Calculated properties

1. Pb2Tl (space group P-3m1, trigonal): PBEsol magnetic moment 0.0 μB/atom
2. Pd3AuBi8 (space group R-3): r2SCAN+rVV10 formation energy -0.2 eV/atom